Computed values

Compound & Theory & Unrelaxed W_sep [J/m2] & Monolayer–substrate separation [Å] & Contact work function [eV] & Sheet-induced vacuum level shift [eV] \\
\hline
Sb (011̄2) contact to ML BiOBr & r2SCAN+rVV10 & 0.268 & 3.59 & 4.30 & 0.221 \\